Computed values

Compound & Case & Method & Distance from the Mn atom to its nearest neighbour, As (charge 0) [Å] & Displacement of the Mn atom from the lattice site (charge 0) [Å] & Distance from the Mn atom to its nearest neighbour, As (charge -1) [Å] & Displacement of the Mn atom from the lattice site (charge -1) [Å] \\
\hline
luzonite-type Ga$_{3}$AlAs$_{4}$ & substitutional manganese impurity at the aluminum site, an ordered alloy & DD-RSH-CAM & 2.53 & 0.01 & 2.54 & 0.00 \\